Calculated properties

Within r2SCAN+SOC, the orthorhombic TiW$_{3}$(010) surface (Immm) (8.9 Å film) is found to have a γ$_{surf}$ of 3.1 J m⁻².

the tetragonal Sc$_{5}$GeS$_{4}$(001) surface (I4/m) (10.4 Å film) was studied in r²SCAN, where its γ$_{surf}$ equals 0.7 J m⁻².

A Re$_{\mathrm{Cd}}$ center in cadmium telluride (1 in 16) was studied in PBEsol, where its computed highest occupied to lowest unoccupied eigenvalue gap equals 0.000 eV.

tetragonal SrPd$_{3}$Si (P4/nmm) was studied in r2SCAN+SOC, where its near-Fermi-level density of states (DOS, window half-width ≈ 0.4 eV) equals 0.378 states/eV per atom.